Formula; Case; Theory; Remark; Shift in carbon 1s binding energy from that of C bonded to 3 H and O in methanol vapor [eV]
amorphous SiO₂ surface with OH at an areal density of 4.1 nm⁻²; "C atom (in a molecule with no bond to the surface; bonded to 3 H and O) of intact adsorbed MeOH, adsorbed at an areal density of 0.69/nm²"; HSE06 ΔSCF on r2SCAN+rVV10 geometries; "not checked against measurements; one small patch, and a learned potential made the glass; the surface is metastable, as it has a lower form"; -0.31